{"compound": "ordered Sn₀.₅Si₀.₅C", "space_group": "R3m, no. 160", "system": "+0.8% biaxial strain in the (0001) plane", "method": "PBEsol", "strain normal to the (0001) plane [%]": -0.258}
{"compound": "ordered AlSe₀.₇₅S₀.₂₅", "space_group": "P3m1, no. 156", "system": "-3% biaxial strain in the (0001) plane", "method": "HSE06@PBE", "calculated band gap [eV]": 2.16}
{"compound": "4H-BaMnO₃", "space_group": "P6₃/mmc, no. 194", "system": "+3% biaxial strain in the (11-20) plane, other dimensions held", "method": "PBEsol", "remark": "not the ground state; doubtful", "energy relative to the unstrained cell [meV/atom]": 21.44}
{"compound": "ZnSnCSe", "space_group": "I2₁2₁2₁, no. 24", "method": "PET-OMAD-S (machine-learned potential)", "shear modulus (Hill average) [GPa]": 37.62, "Young's modulus (Hill average) [GPa]": 98.01}